DFT results

Cu₃Y₅ (P4/mmm), (100) facet, terminated by 2 Cu (out of Y₂Cu₂), with Y₃Cu beneath and, on the other side, terminated by 2 Y (out of Y₂Cu₂), with Y₃Cu beneath / r2SCAN meta-GGA / average surface formation energy 1.37 J m⁻² / mean surface stress (f_xx + f_yy)/2 (tension positive) 0.5 N/m
La4IrPtAu2 (P2/m), (10-1) surface, ending in La over PtAu and, on the other side, ending in La2IrAu over La / r2SCAN meta-GGA / average surface formation energy 0.70 J m⁻² / mean surface stress (f_xx + f_yy)/2 (tension positive) 0.8 N/m
Ga₄Pt₃La (P4/mmm), (001) facet, La-terminated, with Pt beneath and, on the other side, Pt-terminated, with 2 Ga beneath / r2SCAN meta-GGA / average surface formation energy 1.41 J m⁻² / mean surface stress (f_xx + f_yy)/2 (tension positive) 0.2 N/m
ErB₂C₂ (P4/mbm), (101) facet, Er-terminated, with BC beneath and, on the other side, BC-terminated, with BC beneath / r2SCAN meta-GGA / average surface formation energy 1.96 J m⁻² / mean surface stress (f_xx + f_yy)/2 (tension positive) 1.6 N/m
Ni₃SrGe₂ (P6₃/mmc), (101̄1) facet, Ni-terminated, with SrNi (out of SrNiGe) and Ge beneath and, on the other side, terminated by Ge (out of SrNiGe), with Ni and Ni beneath / r2SCAN meta-GGA / average surface formation energy 1.49 J m⁻² / mean surface stress (f_xx + f_yy)/2 (tension positive) 0.6 N/m
gallium(III) telluride (Ga₂Te₃) (Cc), (110) facet, Ga-terminated, with Te beneath and, on the other side, Te-terminated, with GaTe beneath / r2SCAN+rVV10 / average surface formation energy 0.54 J m⁻² / mean surface stress (f_xx + f_yy)/2 (tension positive) -0.1 N/m
Ni₇Ca₃B₂ (R3̄m), (011̄2) facet, terminated by a half layer of Ni, with CaNi beneath and, on the other side, terminated by a half layer of Ni, with Ca beneath / r2SCAN meta-GGA / average surface formation energy 1.69 J m⁻² / mean surface stress (f_xx + f_yy)/2 (tension positive) 1.4 N/m
CBTS (BaCu₂SnS₄) (P3₁21), (101̄0) facet, terminated by a half layer of S, with Sn, S and Cu beneath and, on the other side, terminated by a half layer of S, with S and CuS beneath / r2SCAN meta-GGA / average surface formation energy 0.56 J m⁻² / mean surface stress (f_xx + f_yy)/2 (tension positive) 0.2 N/m
Ba₆TeSe₂S₃ (C2/m), (712̄) facet, terminated by Ba₂SeS (out of Ba₆TeSe₂S₃), with Ba₆TeSe₂S₃ beneath and, on the other side, terminated by Ba₄TeSeS₂ (out of Ba₆TeSe₂S₃), with Ba₆TeSe₂S₃ beneath / r2SCAN+rVV10 / average surface formation energy 0.66 J m⁻² / E − E_VBM of occupied surface states 0.29 eV / mean surface stress (f_xx + f_yy)/2 (tension positive) 0.4 N/m
Mn₂Ba₂OSe₂F₂ (I4/mmm), (101) facet, terminated by a half layer of Se, with Mn beneath and, on the other side, terminated by a half layer of Se, with F beneath / r2SCAN meta-GGA / average surface formation energy 0.66 J m⁻² / E − E_VBM of occupied surface states 0.12 eV / mean surface stress (f_xx + f_yy)/2 (tension positive) 0.1 N/m
BiPdTe (P213), (111) surface, ending in 3 Te over 3 Bi and, on the other side, ending in Bi over 4 Pd / r2SCAN+rVV10 / average surface formation energy 0.93 J m⁻² / mean surface stress (f_xx + f_yy)/2 (tension positive) 1.0 N/m
MgSe (R3m), (01-12) surface, ending in half a plane of Mg over Se and, on the other side, ending in half a plane of Mg over Se and Se / r2SCAN+rVV10 / average surface formation energy 0.75 J m⁻² / E − E_VBM of occupied surface states 0.92 eV / mean surface stress (f_xx + f_yy)/2 (tension positive) 0.1 N/m
Ru₃Co (P6̄m2), (101̄0) facet, CoRu-terminated, with 2 Ru beneath and, on the other side, terminated by 2 Ru, with CoRu beneath / r2SCAN meta-GGA / average surface formation energy 2.71 J m⁻² / mean surface stress (f_xx + f_yy)/2 (tension positive) 1.1 N/m
SnCaBa₂S₄ (P2/m), (101̄) facet, S-terminated, with BaSn beneath and, on the other side, BaCaS₂-terminated, with S beneath / r2SCAN+rVV10 / average surface formation energy 0.42 J m⁻² / mean surface stress (f_xx + f_yy)/2 (tension positive) 0.8 N/m
GdRh3B2 (P6/mmm), (10-10) surface, ending in GdRh over B and, on the other side, ending in B over 2 Rh / r2SCAN meta-GGA / average surface formation energy 2.09 J m⁻² / mean surface stress (f_xx + f_yy)/2 (tension positive) 1.1 N/m
IrMoTa₆ (I4/mmm), (101) facet, Ta-terminated, with Ta and Mo beneath and, on the other side, Ta-terminated, with Ir beneath / r2SCAN meta-GGA / average surface formation energy 3.10 J m⁻² / mean surface stress (f_xx + f_yy)/2 (tension positive) 2.5 N/m
MnZrSi₂ (Immm), (001) facet, terminated by 2 Zr, with ZrSi₂ beneath and, on the other side, Mn₂Si₄-terminated, with 2 Zr beneath / r2SCAN meta-GGA / average surface formation energy 2.07 J m⁻² / mean surface stress (f_xx + f_yy)/2 (tension positive) 0.8 N/m
molybdenum phosphide (MoP) (I4₁md), (103) facet, Mo-terminated, with MoP beneath and, on the other side, P-terminated, with MoP beneath / r2SCAN meta-GGA / average surface formation energy 1.93 J m⁻² / mean surface stress (f_xx + f_yy)/2 (tension positive) 1.8 N/m
VHfGe (P4/nmm), (101) facet, Hf-terminated, with Hf beneath and, on the other side, V-terminated, with 2 Ge beneath / r2SCAN meta-GGA / average surface formation energy 2.59 J m⁻² / mean surface stress (f_xx + f_yy)/2 (tension positive) 1.3 N/m
CrCa₂SbO₆ (P2₁/c), (001) facet, terminated by 2 O, with CrSb beneath and, on the other side, Ca₂O₂-terminated, with 2 O beneath / r2SCAN+U / average surface formation energy 1.49 J m⁻² / E − E_VBM of occupied surface states 0.17 eV / offset of the empty surface band minimum below the bulk CBM 0.93 eV / mean surface stress (f_xx + f_yy)/2 (tension positive) 1.7 N/m
Fe₃V₂Ge₂ (R3m), (011̄5) facet, V-terminated, with Fe and Ge beneath and, on the other side, Ge-terminated, with Fe and V beneath / r2SCAN meta-GGA / average surface formation energy 2.65 J m⁻² / mean surface stress (f_xx + f_yy)/2 (tension positive) 1.9 N/m
Y6PtSe2S3 (C2/m), (001) surface, ending in Y over Se and, on the other side, ending in S over Y and Se / r2SCAN meta-GGA / average surface formation energy 1.12 J m⁻² / mean surface stress (f_xx + f_yy)/2 (tension positive) 0.3 N/m
Ti₂Sc₂SbAs (I4mm), (101) facet, Sc-terminated, with Ti beneath and, on the other side, Sb-terminated, with Ti beneath / r2SCAN meta-GGA / average surface formation energy 1.53 J m⁻² / mean surface stress (f_xx + f_yy)/2 (tension positive) 1.6 N/m
ScY₇O₁₂ (C2/c), (110) facet, YO₂-terminated, with Sc₂O₂ beneath and, on the other side, YO₃-terminated, with Y₂O₃ beneath / r2SCAN meta-GGA / average surface formation energy 1.32 J m⁻² / E − E_VBM of occupied surface states 0.40 eV / offset of the empty surface band minimum below the bulk CBM 0.69 eV / mean surface stress (f_xx + f_yy)/2 (tension positive) 0.2 N/m